Computed values

* a-SiO2 terminated by OH at an areal density of 4.1 nm⁻², band of the rock of CH3 bonded to N (the 2nd highest in wavenumber of 3 such; 3 modes per cell) at the reacting site before the step O-H* + O-Hf(C5H5)(NMe2)2* → (O)2Hf(C5H5)(NMe2)* + HNMe2 (earlier: HfCp(NMe2)3 binds at O-H and loses NMe2 as HNMe2), 1.5 nm² surface cell: r²SCAN+rVV10 (remark: such values missed their lab check in r2SCAN+rVV10; one small patch, and a learned potential made the glass) min. harmonic freq. in the band 1141 1/cm, ω_harm (highest mode of the band) 1160 1/cm
* OH/H-terminated Ge(100)-(2×1) (one of each per dimer, all OH on the same side of the dimer row), band of the antisymmetric deformation of CH3 bonded to N (mixed with the antisymmetric deformation of CH3 bonded to C; scissor of CH2 bonded to C and N; 6 modes per cell) at the reacting site after the step O-H* + Hf(NEtMe)4 → O-Hf(NEtMe)3* + HNEtMe, 1.3 nm² surface cell: r²SCAN+rVV10 (remark: the product may have lower forms) min. harmonic freq. in the band 1434 1/cm, ω_harm (highest mode of the band) 1504 1/cm, harmonic vibrational frequency for an electric field normal to the surface 1468 1/cm, harmonic frequency for in-plane polarization 1482 1/cm
* NH2/NH-terminated amorphous Si3N4 (4.3 NH2/nm², 4.3 NH/nm²), band of the symmetric N-H stretch of NH2 bonded to Si (3 modes per cell), 1.2 nm² surface cell: r²SCAN+rVV10 (remark: such values missed their lab check in r2SCAN+rVV10; one small patch, and a learned potential made the glass) min. harmonic freq. in the band 3478 1/cm, ω_harm (highest mode of the band) 3504 1/cm
* clean Si(111)-2×2 with adatoms, band of the bend of SiH bonded to four Si (2 modes per cell) at the reacting site after the step SiH3CH3(g) → SiH2CH3* + H* (at an adatom and the nearest rest atom (bare Si and bare Si)), 1.5 nm² cell: r²SCAN+rVV10 (remark: the product may have lower forms) min. harmonic freq. in the band 572 1/cm, ω_harm (highest mode of the band) 577 1/cm
* hydroxyl-terminated monoclinic HfO2(-111) with 2.3 terminal and 2.3 bridged OH per nm², band of the antisymmetric C-H stretch of CH3 bonded to N (the higher in wavenumber of 2 such; 2 modes per cell) at the reacting site after the step O-H* + SiMe2(NMe2)2 → O-SiMe2(NMe2)* + HNMe2, 1.3 nm² surface cell: r²SCAN+rVV10 (remark: such values missed their lab check in r2SCAN+rVV10; the product may have lower forms) min. harmonic freq. in the band 3127 1/cm, ω_harm (highest mode of the band) 3135 1/cm